optB86b-vdW on r2SCAN geometries predicts that Cu on Ti's site in Ti2AlN (P63/mmc) (remark: not checked against measurements) has a solution energy of Cu relative to bulk Cu and bulk Ti of 2.96 eV.
rev-vdW-DF2//r2SCAN+rVV10 gives the reaction Ru(CO)3(dmbd·H)* + H2 → RuH(CO)3(dmbd·H)* + H* (with that H on an atom that held the fragment) on amorphous Ta2O5 with 4.7 OH per nm², carrying the product of O-H* + Ru(dmbd)(CO)3 → O-Ru(CO)3(dmbd·H)* (simulation cell cross-section 1.27 nm²) (remark: not checked against measurements; a product has no bond to the surface, and might desorb; one patch of a glass that a learned potential made; other bonds change too; the precursor's own reaction is doubtful; the slab has a lower form) an energy of the adsorbed products relative to the separated reactants of -0.04 eV.
PBE0-D3(BJ)/SMD//B3LYP-D4 gives the reaction between HCl and Zn(OH)(OZn(OH)(H$_2$O)$_2$)(H$_2$O)$_2$ in water yielding ZnCl(OH)(H$_2$O)$_2$ and Zn(OH)$_2$(H$_2$O)$_2$ (1 mol dm⁻³ in pure water, undissociated forms, no explicit solvent) (remark: checked against only a few measurements) a Gibbs free energy of reaction at 25 °C of -49.2 kJ mol⁻¹.
HSE06 hybrid DFT gives Cl on S's site beside Cl on S's site in the same plane in free-standing monolayer 2H-WS2 (remark: a charge is only barely stable) a charge state with the lowest formation energy at midgap E$_F$ of 1 e, a largest stable q (signed) of 2 e and a most negative stable charge state of -1 e.
DD-r2SCAN gives H$_{i}$ in carbon (Fd$\bar{3}$m) (total magnetic moment 1 μB for q = 0 and 0 μB for q = -1) (remark: such values missed their lab check) a vertical photoluminescence energy for electron capture at charge 0 of 1.35 eV, an E$_{opt}$ (vertical), electron photoionization to the conduction band from charge -1 of 1.58 eV, a vertical transition energy for radiative hole capture, initial charge state -1 of 4.00 eV and a vertical excitation energy from the VBM to the defect level, initial charge state 0 of 4.24 eV.
PBEsol on HSE06 geometries gives Hf$_{Al}$ in alpha-aluminium oxide (R$\bar{3}$c) (charge 0, spin 1/2, about C3 symmetry, nucleus: Al with 6 O at 1.82 to 1.99 Å, 2.91 Å from the atom with the most spin, mean of 3 alike) a net spin within the atom's Voronoi cell of 0.005 electrons.
r2SCAN meta-GGA gives a Zn atom (bonded to 4 O at 1.90 to 2.05 Å) in a-InGaZnO$_4$ at a low density of 5.24 g/cm³ (melt-quench model no. 1, without defects) (remark: such values missed their lab check; a learned potential made the glass) a ⁶⁷Zn quadrupolar coupling constant C_Q of 25.3 MHz and a η (EFG) of 0.68.
r2SCAN meta-GGA gives an O atom (bonded to 1 In and 2 Zn; to 1 In and 3 Zn without the defect; 2.85 Å from the defect) at interstitial H (charge +1; as a hydroxyl; nearest metals Zn at 2.4 Å, Zn at 2.6 Å, In at 2.7 Å, In at 2.9 Å and Zn at 3.0 Å) in a-In–Ga–Zn–O with cation ratio In:Ga:Zn = 5:1:6 (remark: such values missed their lab check; a learned potential made the glass; the sign means little, as η is near 1) a ¹⁷O quadrupole coupling constant (C_Q) of -2.80 MHz and a η (EFG) of 0.95.
transition-state theory on rev-vdW-DF2//r2SCAN+rVV10 gives the reaction NH2* + BuSH → SBu* + NH3 (BuSH = butanethiol) on monoclinic HfO$_2$(001) (aminated, bridging NH$_2$: 3.8 nm⁻², bridging OH: 3.8 nm⁻²) (1.06 nm² surface unit cell, gas-phase pressure of 10 Pa) (remark: this method missed its lab check on sticking probabilities; the slab has a lower form) an Arrhenius activation energy of the surface reaction starting from the adsorbed state at 250 °C of 0.39 eV, a log10 of the surface reaction rate constant relative to the adsorbed state, k in s⁻¹, T = 250 °C of 8.8, a log10(k_−1/s⁻¹) for the reverse step at 250 °C of 11.4 and a log10 of the reactive sticking probability at 250 °C of -3.4.
rev-vdW-DF2 gives the Si-terminated ZrSi$_2$(021) surface with one Si atom at 5.6 Å depth replaced by Sb (axes c < a < b) (remark: this method missed its lab check on pure metals) a formation energy of substitutional Sb at the Si site relative to SbH$_3$(g) − 3/2 H$_2$(g) and Si(s) of -0.22 eV.
one-shot HSE06 on r2SCAN+rVV10 orbitals and geometries predicts that a slab model of the monoclinic ZrO$_2$ (111) surface (P21/c, free-standing, 3 cation layers) (exchange of one O for 2 F on both faces, 4 per face per 49 Å² cell) (remark: not checked against measurements; the k-mesh can miss a band edge) has a VBM depth below the mean vacuum level of the two faces of 10.51 eV, an average electron affinity (EA) of the top and bottom surfaces of 4.76 eV and a calculated VBM–CBM gap (counting any surface states) of 5.75 eV.
r2SCAN meta-GGA gives Be-doped polar orthorhombic ZrO$_2$ (Pca2₁) with Be on 3.12% of cation sites and charge-compensating vacancies on 1.56% of O sites ((111) thin film under -2% biaxial strain, one quasirandom Zr$_{31}$BeO$_{63}$ supercell) (remark: not checked against measurements) a ⟨ε^S⟩, static relative permittivity of 24.3, an out-of-plane static dielectric constant at fixed strain of 26.4, an ε$_∞$ (mean) of 4.96, an ε$_{aa}$(0) at fixed strain, a being the long axis of 20.6, a b-axis static k value at fixed strain of 25.5 and a polar-axis (c) static dielectric constant, strain-clamped of 26.8.
HSE06 (partly with r2SCAN force constants) + T-matrix and Boltzmann transport gives O$_{P}$ in zinc blende boron monophosphide (F$\bar{4}$3m) (off-centre O configuration, q = -1, n$_{def}$ = 1 × 10^20 cm^-3, phonon–electron scattering omitted) (remark: the same calculation in r2SCAN missed its lab check on dopants that give free carriers; from a small supercell, whose images affect the defect strongly) a mean phonon-defect scattering rate at 1.5 THz (mass perturbation only) of 0.0077 ns⁻¹, a mean phonon-defect scattering rate at 2 THz (mass perturbation only) of 0.024 ns⁻¹, a mean phonon-defect scattering rate at 3 THz (mass perturbation only) of 0.13 ns⁻¹, a mean phonon-defect scattering rate at 4 THz (mass perturbation only) of 0.41 ns⁻¹, a mean phonon-defect scattering rate at 6 THz (mass perturbation only) of 2.5 ns⁻¹ and a mean phonon-defect scattering rate at 8 THz (mass perturbation only) of 12 ns⁻¹.
rev-vdW-DF2 predicts that an ordered monolayer of the carboxylic acid C9H18O2 (R-COOH → RCOO* + ½ H2, R = octyl) on bare Cu(100) surface (molecules packed at 4.51 per nm², 2 to a cell) (remark: this kind of calculation missed its lab check; such changes were mostly too negative) has a work-function modification Δϕ due to the coating of -0.99 eV.
ωB97M-V//ωB97X-D3(BJ) gives the gas-phase dissociation TiCpH⁺ → TiCp + H⁺ (remark: not checked against measurements; a ground state's spin is unsure) a dissociation energy D_0 of 10.09 eV.
LAK on r2SCAN geometries gives a Zn atom (bonded to 4 O at 1.93 to 2.09 Å) in a-In–Ga–Zn–O with cation ratio In:Ga:Zn = 2:2:1 (melt-quench model no. 7, without defects) (remark: such values missed their lab check; a learned potential made the glass) a ⁶⁷Zn quadrupolar coupling constant C_Q of -19.0 MHz.